Computed values

compound & space group & system & lab value & method & computed electronic band gap [eV] \\
\hline
Ba$_{2}$OI$_{2}$ & Cmmm & - & - & PBE & 2.67 \\
ScAlN$_{2}$ & R$\bar{3}$m & (11$\bar{2}$0) plane strained biaxially by +2% & - & PBE & 0.80 \\
HfZrGe$_{2}$O$_{8}$ & P$\bar{4}$m2 & using the HfZrTi$_{2}$O$_{8}$ cell parameters & - & LAK & 3.63 \\
Ta$_{3}$IrO$_{8}$ & P2/m & - & - & PW91 & 0.00 \\
Cd$_{2}$SbCl & R$\bar{3}$m & using the Cd$_{2}$AsCl cell parameters & - & r2SCAN & 0.00 \\
Sc2In2AlN5 & Imm2 & +2.25% shear strain between [100] and [010] & - & PBE & 1.35 \\
rocksalt lead telluride & Fm$\bar{3}$m & +2.4% uniaxial deformation along [001] & unstrained PbTe (NaCl type, Fm-3m): band gap = 0.29 eV (at L) & r2SCAN & 1.10 \\
β-copper(I) iodide & P6$_{3}$mc & - & CuI (F-43m): band gap = 2.95 eV (298 K) & PBE+D3(BJ) & 1.31 \\
AuCu3-type ScIn3 & Pm-3m & -2.4% uniaxial strain along [111] & - & PBEsol & 0.00 \\
baddeleyite-type hafnium oxide & - & (100) plane strained biaxially by -0.5% & unstrained HfO2 (monoclinic, P21/c): band gap = 5.7 eV & GW (G0W0 from PBE) & 5.50 \\
delafossite copper aluminum oxide & R$\bar{3}$m & - & - & r2SCAN & 2.25 \\
CoTe (cobalt(II) telluride) & P6$_{3}$/mmc & - & - & LAK & 0.00 \\